Q: What does r2SCAN+rVV10 give for cubic Cs6Ga12Ge13Si4Sb5 in F-43m?
A: The formation energy from the elements is -0.16 eV/atom.

Task: estimate the r2SCAN+U result for triclinic Gd7Cu16ZnO32 in P1.
Answer: shear elastic modulus 63 GPa and Young's modulus 166 GPa

Q: What does r2SCAN give for a hexagonal MgHfS2(10-12) slab in P6_3/mmc?
A: The surface formation energy is 1.23 J/m^2.

Q: What does vdW-DF3-opt2 give for RbPb2I4Br in P21/c?
A: The density is 6.02 g/cm³ and the ΔE vs. competing phases is 14 meV per atom.

Q: What does r2SCANh give for monoclinic KCu3WS4 in P2_1?
A: The atomic volume is 23.4 Å³/atom.

Task: estimate the PBEsol, at the excited state's structure result for orthorhombic Sr2Si5N8 in Pmn2_1.
Answer: energy depth of the 5d state of trivalent cerium below the conduction-band edge 1.31 eV

Q: What does r2SCAN give for monoclinic Cs5Rb10Cu15SbO4(AsO4)9 in Cm?
A: The density is 4.44 g/cm³, the ΔE vs. competing phases is 38 meV per atom and the E_coh per atom is 4.03 eV/atom.

Q: What does r2SCAN+U give for a triclinic Ni8Cr2O11(-1 1 1) slab in P-1?
A: The surface formation energy is 1.60 J/m^2.